crystal, space group, functional, result
(001) BiSb₇Te₁₂ surface, "C2/m, No. 12", "DD-RSH-CAM, as a correction to r²SCAN+rVV10", DD-RSH-CAM ionization potential 4.72 eV; electron affinity (EA) from the DD-RSH-CAM hybrid functional 4.33 eV
(112) Tb₃Au₃Ga₈ surface, "Immm, No. 71", r2SCAN, surface energy σ 1.03 J/m^2